Calculated properties

With PET-OMat-S (machine-learned potential), we obtain for Cu2HgSnS4 in Ama2, #40 a volume per atom of 22 Å^3/atom.
Calculations on Sr2CuH6 in P-3m1 with DFT-PBEsol yield a mean density of states in a window of roughly ±0.2 eV centred on E_F of 0.194 states/eV per atom, a modulus of rigidity (Hill average) of 35.33 GPa, an isotropic Young's modulus in the Voigt–Reuss–Hill (VRH) scheme of 87.07 GPa, a stiffness matrix element C11 of 111.1 GPa, a stiffness matrix element C12 of 41.06 GPa and a stiffness matrix element C13 of 24.32 GPa.